DFT results

| Crystal | Space group | Theory | Remark | Maximum zone-center phonon frequency (no LO-TO splitting) [1/cm] |
|---|---|---|---|---|
| orthorhombic Tl3NbO4 | Imm2 | r2SCANh | without LO-TO splitting | 839 |
| trigonal BaBAsO5 | P3121 | r2SCAN meta-GGA | without LO-TO splitting | 1119 |
| Y2Hf2O7 pyrochlore | - | PBE0 | without LO-TO splitting | 807 |
| monoclinic Mg5NiO6 | C2/m | r2SCAN meta-GGA | without LO-TO splitting | 577 |